Computed values

Within r²SCAN, V₂Al₅Zn intermetallic (No. 65) (remark: doubtful: the cell and its end members may not have kept one structure) is found to have an excess enthalpy over a mechanical mixture of I4/mmm VAl₃ and I4/mmm VZn₃ of 3.825 meV per atom. Within PBEsol, V₂AlZn₅ intermetallic (No. 21) (remark: doubtful: the cell and its end members may not have kept one structure) is found to have an excess enthalpy over a mechanical mixture of I4/mmm VAl₃ and I4/mmm VZn₃ of 23.50 meV per atom.